DFT results

GaGeF7 (Pnna) by r²SCAN+rVV10 -> ΔH_f -2.73 eV/atom
K13Cu15Te14 (P3) by HSE06+D3 -> ΔH_f -0.65 eV/atom
LaIn3O6 (P21/c) by r2SCAN meta-GGA -> ΔH_f -2.30 eV/atom
YMn3B2 (P6/mmm) by r2SCAN meta-GGA -> ρ 6.20 g/cc, energy above the lowest-energy combination of other phases 59 meV atom⁻¹, cohesive energy per atom 4.68 eV/atom, D(E_F) 0.58 per eV per atom
KBa4Bi3O (I4/mcm) by r2SCAN meta-GGA -> ion-clamped dielectric constant (r²SCAN) 7.79
LaAgRuO4 (P21/c) by r2SCAN meta-GGA -> mean atomic volume 13.6 A^3/atom
Sr3YSb3 (R3), no spin by r2SCAN meta-GGA -> calculated min. direct gap 1.02 eV
GaSiSbSe (R3m) by r²SCAN+rVV10 -> ΔH_f -0.25 eV/atom
SrMn2As2 (P-3m1) by r2SCAN meta-GGA -> ρ 4.97 g/cc, energy above the lowest-energy combination of other phases -121 meV atom⁻¹, cohesive energy per atom 3.73 eV/atom
Ni2TeS (Pc), no spin by r²SCAN+rVV10 -> ΔH_f -0.24 eV/atom
CaZn3Fe8O16 (C2), (0 1 0) surface plane by r²SCAN+U -> E_surf 1.13 J m-2
In2W3N6 (P63/mcm) by the learned potential PET-MAD, at its own relaxed structure and not DFT's -> V_0 (MLIP-relaxed structure) 11.41 A^3/atom, formation energy ΔE_f with structures relaxed and evaluated by a machine-learned interatomic potential -0.321 eV/atom, energy relative to competing phases from a machine-learning potential at its own optimized geometries 39 meV atom⁻¹
RbK2LiGe2Si2 (Pnma), (0 1 0) surface plane by r2SCAN meta-GGA -> E_surf 0.34 J m-2
Be4SiN4 (Pmm2) by r2SCAN meta-GGA -> magnetization M 0.00 μB per atom
pyrochlore Mn2Sc2O7 by r2SCAN meta-GGA -> magnetization M 0.55 μB per atom
MgNiMnO4 (C2/c) by r²SCAN+U -> mean atomic volume 10.2 A^3/atom